Within a learned potential, quasi-harmonic to first order, on a structure that the potential relaxed and DFT didn't, Pt2AlNbO8 in Imm2 is found to have an axial thermal expansivity (1/c)(dc/dT) at 300 K from an ML potential of 3.1 ppm/K.

Within r²SCAN, LaTiGe in P4/nmm, tetragonal is found to have a mass per unit volume of 6.02 g/cm3 and an electronic DOS g(EF) of 0.84 per eV per atom.